DFT results

formula; space group; method; result
monoclinic Ni5Ge; C2/m; r²SCAN; "electrons per atom (filled shells, Ni 3d) 8.9; band centre from the Fermi level (filled shells, Ni 3d) -2.11 eV; electrons per atom (filled shells, Ge 4s) 1.5; band centre from the Fermi level (filled shells, Ge 4s) -10.10 eV; electrons per atom (filled shells, Ge 4p) 3.2; band centre from the Fermi level (filled shells, Ge 4p) -5.02 eV"
RbCeCuBr6; P-1; r2SCAN+rVV10; "electrons per atom (filled shells, Rb 4p) 6.0; band centre from the Fermi level (filled shells, Rb 4p) -10.44 eV; electrons per atom (filled shells, Ce 5d) 1.8; electrons per atom (filled shells, Ce 4f) 1.1; band centre from the Fermi level (filled shells, Ce 4f) -0.65 eV; electrons per atom (filled shells, Cu 3d) 9.5"
orthorhombic SrY2MnN4; Cmcm; r²SCAN; "electrons per atom (filled shells, Y 4d) 1.5; band centre from the Fermi level (filled shells, Y 4d) -3.18 eV; electrons per atom (filled shells, Mn 3d) 5.1; band centre from the Fermi level (filled shells, Mn 3d) -4.06 eV; electrons per atom (filled shells, N 2p) 4.2; band centre from the Fermi level (filled shells, N 2p) -3.41 eV"
monoclinic C4H3Cl2NS; P2_1/c; r2SCAN+rVV10; "electrons per atom (filled shells, C 2p) 2.6; band centre from the valence band top (filled shells, C 2p) -5.13 eV; electrons per atom (filled shells, H 1s) 0.7; band centre from the valence band top (filled shells, H 1s) -5.94 eV; electrons per atom (filled shells, N 2p) 3.6; band centre from the valence band top (filled shells, N 2p) -3.67 eV"